| Crystal | Space group | Case | Functional | Remark | Result |
|---|---|---|---|---|---|
| clean TiN(100) | - | inhibitor layer of acetic acid (bound by AcOH → C2H3O2* + ½ H2), 1.78 nm² periodic slab model | RPBE//r2SCAN+rVV10 | r2SCAN+rVV10 missed its lab check on layers' densities and losses | areal density at saturation (limit: no sites left, or further molecules bound more than 1.5 eV less strongly than the first) 5.6 molecules per nm² |
| baddeleyite-type HfO2 | - | point defect N_O, charge +4, at a 3-fold site of O, C1 symmetry, local vibrational mode: the highest of 2 | PBEsol at r2SCAN's lattice | its lab check passed, but had no case like this | harmonic vibrational frequency 1097 1/cm |
| splitting of a free CHBrI2 molecule into neutral CHI2 and Br fragments | - | - | CCSD(T)//ωB97X-D3(BJ) | not checked against measurements | BDE at 0 K 2.45 eV |
| aqueous cleavage of the Al-O bond of Al(OH)2(H2O)-OSi(OH)3 (a cluster model of a silicate of Al) by two HF | - | route starting with metal binding of the new group, in 1 M pre-associated etchant with 3 extra explicit solvent waters | ωB97M-V/SMD//B3LYP-D4 | this method missed its lab check; includes the metal's uptake of water; the metal may hold too few waters; forms with a further bridge, which can be much lower, were left out | G(INT3) − G(separated reactants) at 25 °C with the bond intact and a new non-water group bound to the metal -67.6 kJ/mol; ΔG(isolated reactants → Al–O cleavage TS4) at 25 °C -58.3 kJ/mol; relative Gibbs energy of the post-reaction complex (25 °C, separated reactants as zero) -75.6 kJ/mol |
| the sublimation 2 VF5(s) → V2F10(g) | - | chain structure, space group Pnma, 8 formula units per primitive cell | r2SCAN-D4//rev-vdW-DF2 | the same calculation in rev-vdW-DF2 missed its lab check on differences between like compounds | sublimation energy at 0 K without ZPE 69.3 kJ/mol; enthalpy of sublimation at 298 K, estimated as the static sublimation energy minus 2RT 64.3 kJ/mol |
| NbP | I41md | free-standing 1.25 nm diameter [110] nanowire, 36 atoms per repeat, as Nb18P18 | r²SCAN | partly reconstructed from the ideal cut; magnetic here, unlike the bulk, perhaps spuriously | mean bond-length relaxation (d_relaxed − d_ideal)/d_ideal from the ideal cut 1.0 %; largest center-to-center distance between atoms across the nanowire 11.9 Å |
| the reaction Ni(iPr-dad)* → Ni(CH3CH(CH3)NCHCHNC(CH3)CH3)* + H* on Al/Ni-terminated NiAl(110) | - | iPr-dad: 1,4-diisopropyl-1,4-diazabutadiene | harmonic transition-state theory on RPBE//rev-vdW-DF2 | - | log10 of the forward rate constant in s⁻¹ at 200 °C -3.2; log10 of the forward rate constant in s⁻¹ at 300 °C -0.6; log10 of the forward rate constant in s⁻¹ at 400 °C 1.2; base-10 logarithm of the per-site reverse rate constant in s⁻¹ at 300 °C and unit coverages 2.7 |
| gaseous IrCp(OH2) | - | name: aqua(cyclopentadienyl)iridium | r2SCAN-D4//ωB97X-D3(BJ) | not checked against measurements; a ground state's spin is unsure | vertical ionization energy 5.92 eV; IP_ad 5.72 eV; electron affinity at the fixed neutral geometry 0.37 eV; adiabatic EA (anion relaxes to weakly associated fragments) 0.79 eV |
| freestanding corundum-type Al2O3 (α phase, R-3c) nanosheet with (11-20) faces and a thickness of 6 cation layers | - | indexing cell 4.8 × 4.8 × 13.0 Å, biaxial strain: -2%, adsorbates: none | r2SCAN+rVV10 | not checked against measurements; the k-mesh can miss a band edge | electron affinity from the bulk CBM, averaged over both surfaces 1.23 eV |
| Cu | Fm-3m | kink in the A step (close-packed, with a square microfacet) on the (111) surface, unreconstructed, from the vicinal (659) surface with kinks 8.8 Å apart and terraces 8.3 Å wide, for the Cu atom with 8 neighbours within 3.03 Å | GGA-PBEsol | - | outward displacement from the bulk position normal to the vicinal surface -0.09 Å; average relative bond-length change Δd/d_bulk -1.1 %; occupied d-band center relative to the Fermi level -2.50 eV |
| Sc_Ga at the 180° (10-10) domain wall in wurtzite GaN | - | zigzag inversion domain boundary (IDB*), charge state q = 0, one defect per 99 Å² of wall, planar wall motion | HSE06 on r2SCAN+rVV10 geometries | not checked against measurements | easier-direction activation barrier for a domain-wall step across the defect 3.262 eV; barrier to the wall stepping through the defect in the less favorable direction 3.384 eV; overall activation energy for the domain wall to cross the defect, easier direction 3.537 eV; maximum cumulative energy rise as the domain wall passes the defect, harder direction 3.550 eV; total barrier to moving the same area of domain wall with no defect present 3.425 eV |
| amorphous InGaZnO4 (a-InGaZnO4) | - | O atom (bonded to 1 Ga and 3 Zn; to 1 Ga and 2 Zn without the defect; 2.50 Å from the defect) at interstitial H (charge -1; as H on metal; nearest metals In at 1.9 Å, Zn at 2.1 Å, Ga at 2.1 Å, Zn at 2.3 Å and In at 3.1 Å) | HSE06 on r2SCAN geometries | such values missed their lab check; a learned potential made the glass; usually not the lowest form at this charge | ¹⁷O C_Q 3.98 MHz |
| one Re atom on free-standing monolayer 1H-TaS2 with one S vacancy in the upper face | - | where it lands from above | rev-vdW-DF2 | - | Bader charge on the Re atom -0.06 e; Hirshfeld spin population of Re, N↑ − N↓ 0.00 Bohr magnetons; total magnetic moment 0 Bohr magnetons; shortest Re-S distance 2.39 Å; shortest Re-Ta distance 2.47 Å |
| FeCl2(s) | C2/m | etch reaction FeCl2(s) + H2(g) → FeHCl(g) + HCl(g) | HSE06-D3(BJ)//r2SCAN+rVV10 | only r2SCAN+rVV10 has a lab check's verdict | net reaction energy per atom removed 3.86 eV |
| dissociative ionization of gaseous MoO2H into Mo(O)H + O⁺ + 2 e⁻ by electron impact | - | - | r2SCAN-D4//ωB97X-D3(BJ) | not checked against measurements | reaction threshold energy from thermochemistry at 0 K 20.36 eV |
| hydrolysis of the Ge–Cl bond of Ge(OH)3-Cl in water | - | model with 3 extra explicit waters, reacting associatively in pure water | LC-ωPBE-D3(BJ)/SMD//B3LYP-D4 | this method missed its lab check | ΔG of the reactant complex vs. separated reactants (25 °C) 14.2 kJ/mol; Gibbs energy of activation Δ‡G for TS1 measured from the isolated reactants (formation of the Ge-O bond, 25 °C) 27.8 kJ/mol; ΔG for forming the first intermediate, an adduct, from the separate reactants at 25 °C 10.2 kJ/mol; second-intermediate free energy referenced to the free reactants (adduct, 25 °C) 26.8 kJ/mol; free energy of the third transition state (Ge-Cl bond breaking) with respect to the isolated reactants at 25 °C 32.6 kJ/mol; relative Gibbs energy of the post-reaction complex (25 °C, separated reactants as zero) 13.1 kJ/mol |